Q: What does r2SCAN+rVV10 give for the point defect Fe_Mg in chalcopyrite magnesium silicon arsenide (1 in 10)?
A: The net spin moment of the cell is 4 μB and the largest spin moment on one atom is 3.341 μB.

Q: What does DD-r2SCANH give for the point defect Te_Br in H6AlO4Br in C2/c (1 in 4) (remark: doubtful)?
A: The calculated widest gap near the Fermi level is 3.807 eV.

Q: What does r²SCAN give for In6Mg5Sr(010) in Cmmm (7.1 Å film)?
A: The work function is 3.88 eV.

Task: estimate the HSE result for Sr2Pd4BiSb in C2/c.
Answer: calculated band gap 0.00 eV